Computed values

AlGaInO6Sc in Cm, no. 8 by GGA-PBEsol → density 4.953 g/cm³, ⟨d_NN⟩ 1.866 Å, unit cell dimension a 12.81 Å, unit cell dimension b 3.171 Å, c 5.945 Å, β angle of the conventional unit cell 101.9 °
Cl2CsK in P4/mmm, no. 123 by LDA → density 3.571 g/cm³, ⟨d_NN⟩ 3.323 Å, Cs–neighbour distance averaged over the 8 closest atoms 3.323 Å, K–neighbour distance averaged over the 8 closest atoms 3.323 Å
Si7Sn in Pm, no. 6, neutral V(Si) (site 5 of 14), calculated in a cell of 32 atoms by GGA-PBE → average outward breathing displacement of the defect's nearest neighbours -0.491 Å, largest displacement magnitude among host-lattice atoms 2.276 Å
Ge2MoSi2W in P4mm, no. 99, vanadium dopant on a W site, 1 in every 4 substituted by GGA-PBEsol → N(E) within ~0.4 eV of E_F 0.243 states/eV per atom
TaNbCN in Pmm2 by r²SCAN → unit cell dimension a 2.865 Å, unit cell dimension b 3.007 Å, c 5.183 Å
BiBrCdS2(010) surface in C2/m, no. 12, film 4.0 angstroms in thickness by GGA-PBEsol → surface energy γ 0.23 J/m²
CN5Zr6 in P2/m, no. 10, neutral V(Zr) (site 2 of 4), calculated in a cell of 24 atoms by GGA-PBE → N(E) within ~0.4 eV of E_F 0.243 states/eV per atom
NaCl-type tin monoselenide by GGA-PBEsol (remark: doubtful: the result may have an error that comes from the set-up or the analysis) → G_H 31.15 GPa, VRH Young's modulus 79.46 GPa, Poisson's ratio from the Hill-averaged bulk and shear moduli 0.275, polycrystalline longitudinal sound velocity 4.000 km s⁻¹, isotropic aggregate V_S 2.227 km s⁻¹, elastic-constant Debye temperature T_D 248.8 K; vs measured: SnSe (Pnma): Poisson's ratio 0.37 (ultrasonic pulse echo), transverse speed of sound 1250 m/s (ultrasonic pulse echo), Debye temperature 142 K (300 K, from elastic constants, from measured mean sound velocity, ultrasonic pulse-echo); SnSe (α, Pnma): shear modulus 16 GPa, Young's modulus 39 GPa, longitudinal speed of sound 2717 m/s
copper indium diselenide(100) surface in Pmn2_1, no. 31, film 4.1 angstroms in thickness by GGA-PBE → ⟨d_NN⟩ 2.412 Å, film thickness t from the outermost nuclear positions 2.614 Å, smallest interatomic separation 2.360 Å
PbSnTe4Tl2(100) surface in C2/m, no. 12, film 14.8 angstroms in thickness by GGA-PBEsol → work function Φ 4.18 eV
MoS4W in C2/m, no. 12, isolated sheet, 1 ML by HSE → ionization potential (IP) 6.24 eV
Sr3CrN3 in P63/m, (0001) surface, 5.2 Å film by GGA-PBE (remark: doubtful) → ionization potential (IP) 2.34 eV
Y2Sc4AlInN8 in Fmmm by LDA → electron effective mass m* 0.24 m0
AlN4Sc3(11-20) surface in R-3m, no. 166, film 6.3 angstroms in thickness by PW91 (remark: doubtful: it includes the strain energy of another functional's geometry) → surface energy γ 2.50 J/m²
P-copper tungsten sulfide, isolated sheet, 2-layer stack by PBE+D3(BJ) → E_vac − E_CBM 4.16 eV
AgORb in I4/mmm, no. 139, Co(Ag), 1 in every 12 substituted by GGA-PBEsol → maximum atom-resolved spin moment 1.763 Bohr magnetons